Ca2IrCuN [P4/mmm], 193Ir Mössbauer spectroscopy | r2SCAN meta-GGA | δ(Ir) relative to metallic Ir 1.48 mm/s
NiIr2Pd [R-3m], 193Ir Mössbauer spectrum | r2SCAN meta-GGA | δ(Ir) relative to metallic Ir 0.47 mm/s
Hf2ZrIrAg2Al3 [Amm2], 193Ir Mössbauer spectroscopy | r2SCAN meta-GGA | δ(Ir) relative to metallic Ir 1.39 mm/s
Ba2IrSi [R3m], 193Ir Mössbauer spectroscopy | r²SCAN+rVV10 | δ(Ir) relative to metallic Ir 1.19 mm/s